First-principles data

Compound, System, Theory, Remark, Result
InGaZnO4 (amorphous), "O atom (bonded to 1 In, 1 Ga and 1 Zn at 1.82 to 2.10 Å) (the lower in coupling of 2 such), pristine, quenched model 5", HSE06 on r2SCAN geometries, such values missed their lab check; a learned potential made the glass, C_Q (e²qQ/h) of ¹⁷O 5.90 MHz
"methylated amorphous SiO2 (a model of SiOCH), with 2.8 Si-CH3 and 1.4 OH per nm²", "Si2H6 adsorbed, 1.45 nm² cell, gas at 10 Pa", transition-state theory on optB88-vdW//r2SCAN+rVV10, not checked against measurements; one patch of a glass that a learned potential made; the slab may have a lower form, "log10 of the equilibrium site occupancy (fraction of sites) by the intact molecule at 250 °C, neglecting reactions -6.0"
BCl3 adsorbed on the fluorinated m-HfO2(-111) surface with a surface F density of 18.3 nm⁻², "intact molecule, surface coverage 0.76 nm^-2", RPA@PBEsol//r2SCAN+rVV10, "not checked against measurements; the surface is metastable, as it has a lower form", "energy of adsorption, negative when adsorption is favorable -0.32 eV"
the reaction SiCl2SiCl3* → SiCl3* + SiCl2* on Si-terminated PtSi(011) (axes b < a < c), -, harmonic transition-state theory on optB88-vdW//rev-vdW-DF2, the same calculation in rev-vdW-DF2 missed its lab check on barriers; the saddle is mainly another motion than the bond's breaking; further bonds break past the saddle, log₁₀ of the forward rate constant kf (s⁻¹) at 200 °C 4.5; log₁₀ of the forward rate constant kf (s⁻¹) at 300 °C 5.9; log₁₀ of the forward rate constant kf (s⁻¹) at 400 °C 6.9; log10 of the backward rate constant in site⁻¹ s⁻¹ at 300 °C and unit coverages 1.7
bare Mo(110), "N atom (bonded to 3 C, and to Mo of the surface) of intact adsorbed NMe3, coverage 0.89 per nm²", RPBE ΔSCF on r2SCAN+rVV10 geometries, "its lab check passed, but had no case like this", nitrogen 1s electron binding energy below the Fermi level after calibration against a single experimental peak 400.39 eV
N on O's site near the interface of amorphous SiO2 on amorphous InGaZnO4 (model 2), 6.4 Å into the amorphous InGaZnO4 from interface 1, HSE06 hybrid DFT, one site in one model; a metastable level; this method missed its lab check, Fermi level above the amorphous InGaZnO4 VBM at which charge states 0 and -1 have equal formation energy 1.24 eV
Rb + Tc system (two neutral atoms in free space), lowest-energy spin-unrestricted solution found, scalar-relativistic r2SCAN, -, number of unpaired electrons (nα − nβ) at r = 1.5 Å 2; number of unpaired electrons (nα − nβ) at r = 2 Å 2; number of unpaired electrons (nα − nβ) at r = 2.2 Å 4; number of unpaired electrons (nα − nβ) at r = 2.4 Å 4; number of unpaired electrons (nα − nβ) at r = 2.6 Å 4; number of unpaired electrons (nα − nβ) at r = 2.8 Å 4
ferroelectric orthorhombic (Pca2_1) ZrO2 (001) film sandwiched between short-circuited SrO-terminated SrVO3(001) electrodes, "8 cation planes thick, cubic perovskite SrVO3 strained to fit the film, abrupt single-domain model, polarization counted from cubic fluorite, at the interface that the polarization points away from", r2SCAN+rVV10, not checked against measurements; the electrode is strained by up to 6.3%, d_int (last cation plane of the film to first plane of the electrode) 3.18 angstrom; buckling of the interfacial electrode plane 0.29 angstrom; total Bader charge in the interface-side half of the electrode slab 2.47 e/nm²; Bader atomic charge averaged over the film's outermost O atoms -1.33 e; maximum O–cation rumpling at the film's termination (positive for O outward) 1.23 angstrom
cleavage of the ZrO–OH bond in gas-phase ZrO(OH), -, B2GP-PLYP-D3(BJ)//ωB97X-D3(BJ), not checked against measurements; a ground state's spin is unsure, bond dissociation energy (BDE) at 0 K 5.17 eV
the reaction cyclo[C(CHCH2)CHCHCHCHCH]* + O* → cyclo[C(CHCH)CHCHCHCHCH]* + OH* on Ru(10-15), -, optB88-vdW//rev-vdW-DF2, not checked against measurements, ΔE of reaction with adsorbates at infinite separation 0.37 eV
product complex (PC) for the abstraction TaI5(g) + H(g) → TaI4(g) + HI(g), spin multiplicity 2, PBE0-D3(BJ)//ωB97X-D3(BJ), not checked against measurements; strong spin-orbit coupling is left out, ΔH(298 K) relative to separated reactants -117.6 kJ mol⁻¹
a single Re adatom at an A step (with a square microfacet) of Re(0001), -, transition-state theory on RPBE with r2SCAN+rVV10's prefactor, "the same calculation in r2SCAN+rVV10 missed its lab check on barriers; the prefactor is assumed, and may be tenfold off", per-path rate constant for interlayer exchange down the step at 25 °C 0.0060 s⁻¹; per-path rate constant for interlayer exchange down the step at 100 °C 5.3 s⁻¹; per-path rate constant for interlayer exchange down the step at 250 °C 12000 s⁻¹; per-path rate constant for interlayer exchange down the step at 400 °C 900000 s⁻¹